First-principles data

| Formula | Space group | System | Theory | Defect formation energy [eV] |
|---|---|---|---|---|
| LiMg2AlSe4 | Pc | neutral Al vacancy, Al-rich | r²SCAN | 6.1 |
| NbTaPdS6 | Cm, no. 8 | neutral S vacancy defect (Vac(S)), S-rich | r²SCAN+rVV10 | 1.8 |
| Mn2PbO6 | P-31m, no. 162 | neutral O vacancy defect (Vac(O)), O-rich | r²SCAN+U | 2.7 |
| sulvanite-type copper tantalum selenide | - | neutral Se vacancy defect (Vac(Se)), Se-rich | r²SCAN | 4.0 |
| wolframite-type gallium tantalate | - | neutral O vacancy defect (Vac(O)), O-rich | r²SCAN | 5.7 |
| PdTl2Cl4 | P4/mmm, no. 123 | neutral Cl vacancy defect (Vac(Cl)), Cl-rich | r²SCAN+rVV10 | 2.5 |
| AlCsSe2 | C2/c, no. 15 | neutral Al vacancy defect (Vac(Al)), Al-rich | r²SCAN | 5.0 |
| double perovskite strontium nickel tungstate | I4/m, no. 87 | neutral O vacancy defect (Vac(O)), O-rich | r²SCAN+U | 5.7 |
| MnBi2O6 | P-31c, no. 163 | neutral O vacancy defect (Vac(O)), O-rich | r²SCAN+U | 1.8 |
| HgMoO4 | C2/c | neutral O vacancy, O-rich | r²SCAN | 2.9 |
| rock salt cobalt monoxide | - | neutral O vacancy defect (Vac(O)), O-rich | r²SCAN+U | 4.7 |
| MnNiBa2O6 | P-3m1, no. 164 | neutral O vacancy defect (Vac(O)), O-rich | r²SCAN+U | 2.2 |